Calculated properties

reaction PtO(cod)* → PtO* + cod* on Pt(111), cod: 1,5-cyclooctadiene by r2SCAN+rVV10//rev-vdW-DF2 (remark: the same calculation in rev-vdW-DF2 missed its lab check; a much lower path may exist; DFT didn't follow the whole path) -> energy barrier for the surface reaction from the adsorbed initial state 1.78 eV